Simulation summary

r2SCAN-D4/SMD//B3LYP-D4 with 12 explicit outer waters predicts that the aqueous half-reaction [SnCl3(OH)3]²⁻ + 2 H⁺ + 2 e⁻ ⇌ [SnCl3(OH)]²⁻ + 2 H2O (remark: the method's mean absolute error on like measurements is 0.30 V; a species often fell apart among outer waters) has an E°_red (vs. SHE) of 0.11 V.
PBE0-D3(BJ)/SMD//B3LYP-D4 with 12 explicit outer waters predicts that the half-reaction [RuF3(H2O)3]⁺(aq) + e⁻ → [RuF3(H2O)3](aq) (remark: the method's mean absolute error on like measurements is 0.19 V) has an E°_red (vs. SHE) of 1.04 V.
ωB97M-V/SMD//B3LYP-D4 with no outer waters predicts that the aqueous half-reaction [RuO3(OH)(H2O)]⁻ + H2O + 2 H⁺ + 2 e⁻ ⇌ [Ru(OH)5(H2O)]⁻ (remark: this method missed its lab check; the method's mean absolute error on like measurements is 0.49 V) has an E°_red (vs. SHE) of 1.14 V.
PBE0-D3(BJ)/SMD//B3LYP-D4 with no outer waters gives the aqueous one-electron redox couple [VO2(H2O)4]⁺, H⁺/[VO(OH)(H2O)4]⁺ (remark: the same calculation in ωB97M-V/SMD missed its lab check; the method's mean absolute error on like measurements is 0.38 V) an E°_red (vs. SHE) of 1.06 V.